hybrid DFT (HSE06) run on BMgO4Sb (space group Pnma) finished: net magnetization = 0.00 μB per atom
Boltzmann equation in PET-OMat (on a structure that the potential relaxed and DFT didn't) run on FeOsSiTi (space group P4/nmm), temperature: 300 finished: average κL at 300 K (MLIP, BTE) = 17.39 W/(m K)
hybrid DFT (HSE06) run on BiInTe2 (space group R-3m) finished: calculated band gap Eg = 0.00 eV
DFT (r2SCAN) run on Tl2SrO2 (space group R-3m) finished: density = 8.25 g/cm³, energy relative to competing phases = -17 meV atom⁻¹, cohesive energy = 3.95 eV/atom